Within harmonic transition-state theory on optB88-vdW//rev-vdW-DF2, the elementary step SiH3Cl* → SiH2Cl* + H* on the Si termination of tetragonal MoSi2(112) at 5.6 nm⁻² I precoverage (surface cell area 1.24 nm²) (remark: the same calculation in rev-vdW-DF2 missed its lab check on clean surfaces' barriers; the surface itself rearranges; the layer rearranges into a higher form than its reference, and a lower one may exist; an adsorbed state may be short-lived; the search may have missed a lower arrangement of the layer) is found to have a log10 of the reverse reaction rate per site in s⁻¹ at unit coverages and 300 °C of 4.0. A C atom (in C5H13InNO; bonded to 2 H, C and In) of the adsorbed product of the step O-InMe(dmp)* + H2O → O-In(OH)(dmp)* + CH4 (earlier: InMe2(dmp) binds at O-H and loses Me as CH4; dmp = 3-dimethylaminopropyl) on hydroxylated wz-ZnO(0001) (5.6 μ-OH nm⁻²) (coverage 0.92 × 10¹⁴ cm⁻²) was studied in HSE06 ΔSCF on r²SCAN+rVV10 geometries (remark: not checked against measurements; the slab has an unscreened polarization field; the product may have lower forms), where its core-level C 1s binding-energy shift (relative to C bonded to 2 H, C and In in gaseous InMe2(dmp)) equals -1.41 eV. The band of the antisymmetric C-H stretch of CH2 bonded to O and Ru (one mode per cell) at the reacting site after the step OMe* → H2C=O* + H* (earlier: OMe is adsorbed alone) on adsorbate-free Ru(0001) (cell area 1.0 nm²) was studied in PBEsol (remark: the product may have lower forms), where its mean length of the bonds involved in the stretch equals 1.107 Å. Within rev-vdW-DF2 with spin-orbit coupling, a monolayer of GaSe atop a polar In2Te3 monolayer isostructural with α-In2Se3 (2×2 top layer, 30° interlayer rotation, √3×√3 polar bottom layer strained to fit, its intrinsic dipole pointing away from GaSe above its sixfold side) (remark: not checked against measurements) is found to have a valence band maximum relative to the vacuum above, at Γ in the supercell's folded zone of -5.446 eV, a contribution of layer 1 from the bottom to the valence band maximum of 100 %, a contribution of layer 2 from the bottom to the valence band maximum of 0.00 %, an energy of the conduction band bottom at the supercell zone center relative to the top-side vacuum of -4.901 eV, a share of the CBM partial charge density in layer 1 from the bottom of 89 % and a share of the CBM partial charge density in layer 2 from the bottom of 11 %. Within r²SCAN on HSE06 geometries, titanium at the hafnium position neighboring yttrium at the hafnium position in ZrHfO4 (space group Pc, monoclinic) (polar orthorhombic phase, Hf and Zr in alternate (001) planes, charge 0, spin 1/2, about C1 symmetry, nucleus: O with 2 Hf at 2.06 to 2.13 Å and 1 Zr at 2.18 Å, 2.7 Å from the atom with the most spin) (remark: a lower, rearranged state exists; in a test radical the isotropic part was over 25% off the all-electron value) is found to have an isotropic ¹⁷O hyperfine constant A_iso of -9.12 MHz and a ¹⁷O anisotropic HFCC A_aniso (A∥ = A_iso + 2A_aniso) of -8.63 MHz. the aqueous cleavage of the Si-O bond of Si(OH)-O at a corner of the cube Si8O12, whose other corners bear H (a cluster model of SiO2) by water (helped by H3PO4) (associative pathway, 3 additional explicit waters, etchant concentration 1 mol/L) was studied in ωB97M-V/SMD//B3LYP-D4 (remark: this method missed its lab check; in ωB97M-V/SMD it lies below a neighboring minimum, so is no barrier from that side), where its Gibbs energy change at 25 °C on going from the separated reactants to transition state 1 (Si-O formation accompanied by 2 H transfers) equals 86.2 kJ/mol. Within PBEsol, a 4-atom Mo cluster on bare IrO2(110) (unreacted with the surface) (remark: the same calculation in r2SCAN+rVV10 missed its lab check; may include a change of the surface itself; rests on an intact structure that is metastable against reacting with the surface; the thin slab distorts) is found to have an E(heaped or upright) − E(flat-lying) of 0.51 eV. An O atom (neighbours Ga at 1.86 Å (which has 3 O), Ga at 1.91 Å (5 O), Ga at 1.96 Å (5 O); 2.92 Å from the defect) at interstitial H (charge -1; as H on metal; nearest metals Ga at 1.5 Å, Ga at 2.5 Å, Ga at 2.8 Å, Ga at 2.9 Å and Ga at 2.9 Å) in amorphous oxide of Ga and Zn in the atomic ratio 5:1 was studied in LAK on r²SCAN geometries (remark: such values missed their lab check; a learned potential made the glass; usually not the lowest form at this charge; includes a lasting rearrangement of the glass; the sign means little, as η is near 1), where its ¹⁷O quadrupolar coupling constant C_Q equals -3.93 MHz and its electric field gradient asymmetry parameter equals 0.94. The reaction Ga-O + CH3OH → Ga-OCH3 + H-O of one molecule with one Ga-O bond in a-InGaZnO4 (at one 1.84 Å bond picked for a low product, with the attacked Ga bonded to 4 O, and the leaving O to 2 Ga and 1 Zn at angles of 111° and 123° to the bond, before the molecule comes) was studied in r²SCAN+rVV10 (remark: a learned potential made the glass), where its attacked-Ga Bader charge equals 1.89 e and its q_Bader(leaving O) equals -1.30 e. Within r²SCAN-D4//ωB97X-D3(BJ), the gas-phase ion-pair formation e⁻ + Co(CO)(NO)(py) → Co(CO)(py)⁺ + NO⁻ + e⁻ (py: pyridine) (remark: not checked against measurements) is found to have a 0 K thermochemical limit for the reaction of 7.86 eV. Within LC-ωPBE-D3(BJ)/SMD//B3LYP-D4, the breaking of the Si-N bond in a cluster model of SiBN, SiF3-NHBH2, on reaction with HF in the aqueous phase (associative pathway, 3 additional explicit waters, etchant concentration 1 mol/L) (remark: this method missed its lab check; ωB97M-V's Si-N barriers are far below those from measured etch rates) is found to have an overall free-energy barrier ΔG‡ (25 °C, largest climb from the reactants or any earlier minimum) of 40.6 kJ/mol and a log10 of the pseudo-first-order Eyring rate constant per bond in s⁻¹ at 25 °C and 1 mol/L etchant of 5.7. An O atom (bonded to Ru, and to O and Hf of the surface) of intact adsorbed RuO4 on HfO2(001) (monoclinic, clean surface) (coverage 0.95 × 10¹⁴ cm⁻²) was studied in r²SCAN ΔSCF on r²SCAN+rVV10 geometries (remark: not checked against measurements; the surface is metastable, as it has a lower form; a bond of the surface opens), where its initial-state contribution to the O 1s core-level shift relative to O bonded to Ru in gas-phase RuO4 equals 1.26 eV.